First-principles data

[RPA@r2SCAN] Hf3TiS4 in Fmm2: ΔE_mix vs. P-6m2 TiS and P-6m2 HfS = 7.121 meV per atom